Computed values

Task: estimate the r2SCAN+U result for bismuth ferrite (C2/c, no. 15).
Answer: average Bi Bader charge 1.93 e, average Fe Bader charge 1.91 e and average O Bader charge -1.28 e